{"compound": "Ge, doped with 10^20.05 cm⁻³ Ga, grown at 700 °C", "method": "r2SCAN", "remark": "an upper limit", "log₁₀ of the concentration of compensating charges in cm⁻³": 12}
{"compound": "Ta-doped WS2 (10^20.6 cm⁻³) grown at 1100 °C with an anion share of 0.8", "method": "r2SCAN", "remark": "an upper limit", "log₁₀ of the concentration of compensating charges in cm⁻³": 12}
{"compound": "Be-doped BAs (10^18.75 cm⁻³) grown at 900 °C with an anion share of 0.1", "method": "HSE (25% exact exchange, 33% in cubic BN) defect energies in mass action", "remark": "an upper limit", "log₁₀ of the concentration of compensating charges in cm⁻³": 12}